DFT results

r²SCAN+rVV10 predicts that the reaction Sn-O-H* + SiMe3(NMe2) → Sn-O-SiMe3* + HNMe2 (next cycle's ligand exchange; following O-H* + SnCl4 → O-SnCl3* + HCl and then O-SnCl3* + H2O → O-SnCl2(OH)* + HCl and then O-SnCl2(OH)* + H2O → O-SnCl(OH)2* + HCl and then O-SnCl(OH)2* + H2O → O-Sn(OH)3* + HCl; the grafted Sn is bonded to one O and one OH of the surface) on α-cristobalite SiO₂(101) with a single-silanol surface concentration of 4.9 × 10¹⁴ cm⁻² (cell area 1.63 nm²) (remark: the reference surface relaxed to a lower form; the starting fragment isn't quite the equation's) has a top of the slab's occupied states referenced to vacuum before the step of -7.77 eV, a vacuum-referenced LUMO level of the slab prior to the reaction of -2.31 eV, a vacuum-aligned highest occupied eigenvalue of the slab in the final state without any gas-phase product of -7.45 eV and a slab LUMO energy relative to vacuum after the reaction step (any gaseous product removed) of -2.22 eV.